formula & space group & system & functional & remark & result \\
\hline
VTaO5 & #65 & - & r2SCAN+rVV10 & - & DOS within ~0.4 eV of E_F 0.103 states/eV per atom \\
MnMg4Ca & #187 & - & DFT-PBE & - & DOS within ~0.4 eV of E_F 0.755 states/eV per atom; spin polarization near E_F -28.70 %; maximum site-projected spin moment 4.071 μB \\
NiFe11 & #187 & same cell size and shape as Ru11Ni & DFT (r2SCAN) & - & DOS within ~0.4 eV of E_F 1.178 states/eV per atom; spin polarization near E_F -75.22 %; maximum site-projected spin moment 3.123 μB \\
V4TiSi3 & #140 & (001) biaxial strain, ε = +1.2% & DFT (r2SCAN) & doubtful: the average over energy may be far from the value at the Fermi level itself, and can even change the other way & DOS within ~0.4 eV of E_F 0.751 states/eV per atom \\
Co3NiLi2O8 & #160 & - & DFT-PBEsol & - & DOS within ~0.4 eV of E_F 0.631 states/eV per atom; spin polarization near E_F 16.20 %; maximum site-projected spin moment 1.460 μB \\
TaZrC2 & #25 & - & DFT-PBEsol & - & DOS within ~0.4 eV of E_F 0.273 states/eV per atom \\
Al6Ni5Pd & #12 & - & DFT (LDA) & - & DOS within ~0.4 eV of E_F 0.402 states/eV per atom \\
ordered W0.125Mo0.875N & #156 & (0001) biaxial strain, ε = +1% & r2SCAN+SOC & - & DOS within ~0.4 eV of E_F 0.354 states/eV per atom; strain energy per atom 3.765 meV per atom; mean in-plane stress σ_∥ (positive = tensile) 5.847 GPa \\
VCrSe2 & C2/m & - & DFT-PBE & - & DOS within ~0.4 eV of E_F 0.628 states/eV per atom; maximum site-projected spin moment 3.413 μB \\
NiCo6Fe7 & #10 & - & DFT-PBE & - & DOS within ~0.4 eV of E_F 0.808 states/eV per atom; spin polarization near E_F -62.45 %; maximum site-projected spin moment 2.819 μB \\
cobalt ferrite & #227 & (001) biaxial strain, ε = -2% & DFT-PBEsol & - & DOS within ~0.4 eV of E_F 0.803 states/eV per atom; spin polarization near E_F -90.81 %; maximum site-projected spin moment 2.136 μB; strain energy per atom 5.537 meV per atom; mean in-plane stress σ_∥ (positive = tensile) -4.636 GPa \\
chromium ditelluride & #205 & ferromagnetically ordered & LAK & - & DOS within ~0.4 eV of E_F 0.510 states/eV per atom; spin polarization near E_F 64.81 %; maximum site-projected spin moment 3.800 μB \\
Hf2Si4CGe5 & #156 & - & DFT-PBEsol & - & DOS within ~0.4 eV of E_F 0.548 states/eV per atom \\
HfWTi2O8 & Cm & - & DFT (LDA) & - & DOS within ~0.4 eV of E_F 0.328 states/eV per atom \\
molybdenum disulphide & #11 & - & rev-vdW-DF2 & - & DOS within ~0.4 eV of E_F 0.326 states/eV per atom \\
ReTi2TaS8 & #10 & - & DFT (r2SCAN) & - & DOS within ~0.4 eV of E_F 0.464 states/eV per atom \\
Zr2CN & #58 & - & DFT-PBEsol & - & DOS within ~0.4 eV of E_F 0.342 states/eV per atom; E − E(Pm ordering) 7.062 meV per atom \\
orthorhombic iridium monosilicide & - & - & DFT-PBEsol & - & DOS within ~0.4 eV of E_F 0.359 states/eV per atom \\
ordered Sb2Te0.5Se0.5 & #164 & under uniaxial strain of +2.25% in the [0001] direction & optB88-vdW & doubtful & DOS within ~0.4 eV of E_F 0.426 states/eV per atom \\
Ni9Fe2Mn & #123 & - & MS2 & - & DOS within ~0.4 eV of E_F 0.521 states/eV per atom; spin polarization near E_F -35.19 %; maximum site-projected spin moment 3.635 μB \\
CoCdO2 & #26 & ferromagnetically ordered & PBE+U & - & DOS within ~0.4 eV of E_F 0.098 states/eV per atom; spin polarization near E_F -60.18 %; maximum site-projected spin moment 2.583 μB \\
Pt2VZrSi2 & #31 & ferromagnetically ordered & DFT-PBE & - & DOS within ~0.4 eV of E_F 0.503 states/eV per atom; spin polarization near E_F 23.11 %; maximum site-projected spin moment 1.136 μB \\
Sn3CuIn2 & #194 & same cell size and shape as Au2CuSn3 & DFT-PBEsol & doubtful & DOS within ~0.4 eV of E_F 0.420 states/eV per atom \\
Sn6Cu5Au & #12 & under uniaxial strain of +0.5% in the [100] direction & DFT-PBE & - & DOS within ~0.4 eV of E_F 0.358 states/eV per atom; strain energy per atom 0.117 meV per atom; uniaxial normal stress (compression negative) 0.344 GPa \\
HgLiC12 & #191 & - & DFT (r2SCAN) & - & DOS within ~0.4 eV of E_F 0.125 states/eV per atom \\
SbNbAs2I2 & #44 & - & DFT-PBE & doubtful: the average over energy may be far from the value at the Fermi level itself, and can even change the other way & DOS within ~0.4 eV of E_F 0.338 states/eV per atom \\
PdNi6Cu2Sn3 & P-3m1 & at 1.5 GPa & DFT-PBE & - & DOS within ~0.4 eV of E_F 0.590 states/eV per atom \\
Hf2WTiO8 & Cmm2 & -2.4% uniaxial strain along [001] & optB88-vdW & - & DOS within ~0.4 eV of E_F 0.362 states/eV per atom; spin polarization near E_F 48.10 %; maximum site-projected spin moment 0.959 μB \\
SnZr2HfTe8 & #8 & - & r2SCAN+D3(BJ) & - & DOS within ~0.4 eV of E_F 0.314 states/eV per atom \\
ordered AuGaS0.25Se1.75 & #156 & - & DFT (LDA) & - & DOS within ~0.4 eV of E_F 0.341 states/eV per atom \\
In6PAs2Sb3 & #8 & +1% biaxial strain parallel to (100), zero out-of-plane strain & optB88-vdW & - & DOS within ~0.4 eV of E_F 0.443 states/eV per atom \\
Sn2Si4C3Ge3 & #156 & (0001) biaxial strain, ε = +2.4% & DFT (LDA) & - & DOS within ~0.4 eV of E_F 0.176 states/eV per atom \\